DFT results

## ordered SiSe0.5S1.5 (space group Cm), F_S defect, site 2a at 0.12 0 0.91, in the growth that favours it most
r²SCAN+rVV10 with HSE06 band edges results
defect formation energy at mid-gap: 1.77 eV

## ordered GeTe0.75Se0.25 (space group R3m), Se_Te defect, in the growth that favours it most
r²SCAN+rVV10 with HSE06 band edges results
defect formation energy at mid-gap: 0.21 eV

## AlN (space group F-43m), interstitial H, in the growth that favours it most
r²SCAN with HSE06 band edges results
defect formation energy at mid-gap: 1.83 eV

## Y6SeO12 (space group R-3), F_O defect, site 18f at 0.03 0.23 0.4, in equilibrium with the phases into which the crystal would decompose
r²SCAN with HSE06 band edges results
remark: further charges may be stable
defect formation energy at mid-gap: 0.53 eV